Crystal & Symmetry & Theory & Remark & CBM effective mass [mₑ] \\
\hline
AlGa$_{2}$InSb$_{3}$As & Amm2 & HSE06 hybrid DFT & - & 0.05 \\
Lu3GaC2F4 & Cm & r2SCAN+D3(BJ) & - & 1.01 \\
HgCd$_{4}$S$_{2}$Se$_{3}$ & R3m & r2SCAN meta-GGA & - & 0.07 \\
Ag$_{4}$Mg$_{2}$Si$_{2}$Se$_{5}$S$_{3}$ & P1 & DFT (PBEsol) & - & 0.16 \\
Na$_{6}$AsPS$_{8}$ & Pm & AM05 & doubtful & 2.24 \\
KTlCu2Br4 & I222 & DFT-LDA & - & 2.70 \\
Zr$_{2}$Ag$_{4}$Se$_{3}$S$_{3}$ & Cm & r2SCAN meta-GGA & - & 1.14 \\
PbGe$_{2}$Te$_{3}$ & Cm & rev-vdW-DF2 & - & 0.16 \\
BAl$_{2}$P$_{2}$As & P3m1 & HSE06 hybrid DFT & doubtful & 0.33 \\
AgRbCsSb & Ama2 & DFT (PBEsol) & - & 0.59 \\
CdZn3S2Se2 & P3m1 & r2SCAN meta-GGA & - & 0.15 \\
Ta$_{3}$NaAg$_{2}$O$_{9}$ & P$\bar{3}$m1 & r2SCAN+D3(BJ)-ATM & doubtful & 0.44 \\
Al$_{7}$P$_{4}$Sb$_{3}$ & R3m & BEEF-vdW & doubtful & 0.40 \\
CrW$_{2}$S$_{4}$Se$_{2}$ & P3m1 & HSE06 hybrid DFT & - & 1.13 \\
SbN$_{2}$F$_{5}$ & Immm & HSE06+D3(BJ) & - & 1.23 \\
Cs2MgCdAsP & I212121 & r2SCAN meta-GGA & - & 0.25 \\
VCdO$_{3}$ & Cmcm & HISS & - & 0.85 \\
In$_{2}$Ga$_{2}$As$_{3}$Sb & Fmm2 & HISS & - & 0.05 \\
Ir$_{3}$Na$_{3}$Se$_{5}$S & Cm & DFT-LDA & doubtful & 0.27 \\
Bi$_{3}$K$_{3}$TeS$_{2}$Se$_{3}$ & Cm & DFT-LDA & - & 0.17 \\
BaSrS2O8 & R-3 & MS-PBEl & - & 0.49 \\
Mg4ZnSe5 & R3m & r2SCAN meta-GGA & - & 0.20 \\
Zn$_{2}$Cd$_{2}$STe$_{3}$ & Pmm2 & r2SCAN meta-GGA & - & 0.11 \\
Ga$_{3}$Cd$_{3}$Te$_{2}$SeI$_{3}$ & P31m & r2SCAN+D3(BJ) & - & 0.15 \\
Al$_{2}$SiSe & I$\bar{4}$2d & DFT (PBEsol) & - & 0.35 \\
Pb$_{3}$BeSTe$_{3}$ & R3m & DFT (PBEsol) & - & 1.43 \\
Ba5Sb2P2 & Cc & r2SCAN meta-GGA & doubtful & 1.43 \\
Li2AlF5 & P4/mmm & MS0 & - & 0.71 \\
SnCdSr$_{4}$P$_{2}$As$_{2}$ & Pm & HSE06 hybrid DFT & - & 0.33 \\
In2Ga5As7 & R3m & HSEsol & - & 0.05 \\
Ga2AlTe3 & C2/m & MVS & - & 0.32 \\
Zn$_{2}$Mg$_{2}$TeS$_{3}$ & Cm & r2SCAN meta-GGA & - & 0.23 \\